Computed values

[r²SCAN+rVV10] amorphous SiO2 with 4.1 OH per nm², reaction O-H* + O-Si(nPr)(OMe)2* → (O)2Si(nPr)(OMe)* + MeOH (later ligand exchange; following O-H* + Si(nPr)(OMe)3 → O-Si(nPr)(OMe)2* + MeOH; the grafted Si is bonded to one O of the surface), 1.45 nm² cell (remark: one patch of a glass that a learned potential made; the saddle covers only part of the step): H-O distance at the transition state (a bond that the reaction forms, shorter of two) = 1.20 Å, H-O distance at the transition state (a bond that the reaction forms, longer of two) = 1.29 Å, Si-O distance at the transition state (a bond that the reaction forms) = 1.93 Å, O-H distance at the transition state (a bond that the reaction breaks, shorter of two) = 1.14 Å, O-H distance at the transition state (a bond that the reaction breaks, longer of two) = 1.17 Å, Si-O distance at the transition state (a bond that the reaction breaks) = 1.80 Å